First-principles data

HSE06 gives Ni$_{i}$ in alpha-Al$_{2}$O$_{3}$ in R-3c (charge -1, spin 1/2, about C1 symmetry, nucleus: O with 3 Al at 1.81 to 1.94 Å and 1 Ni at 1.98 Å, 1.98 Å from the atom with the most spin) (remark: this charge is never the stable one) an isotropic ¹⁷O hyperfine constant A$_{iso}$ of -112 MHz, a uniaxial hyperfine constant b of the oxygen-17 nucleus (A∥ = a + 2b) of -10.5 MHz, a ¹⁷O quadrupole coupling constant of 2.08 MHz, an EFG asymmetry parameter η of 0.41, a ∫(ρ↑ − ρ↓) dV over the atom's Voronoi cell of 0.069 electrons and a s-projected spin magnetization within the atom's PAW sphere of 0.012 electrons.

DD-PBE0 on HSE06 geometries predicts that the (C$_{O}$–In$_{Hf}$) defect complex in m-HfO$_{2}$ (charge 0, spin 1/2, on the O site with 3 Hf at a mean 2.08 Å, about C1 symmetry, nucleus: O with 4 Hf at 2.12 to 2.26 Å, 2.64 Å from the atom with the most spin) has an isotropic ¹⁷O hyperfine constant A$_{iso}$ of -11.3 MHz, a uniaxial hyperfine constant b of the oxygen-17 nucleus (A∥ = a + 2b) of -3.14 MHz, a ¹⁷O quadrupole coupling constant of -0.85 MHz and a ∫(ρ↑ − ρ↓) dV over the atom's Voronoi cell of 0.022 electrons.